1. SrCu2O4 (I41/a): r²SCAN+U formation energy -1.4 eV atom⁻¹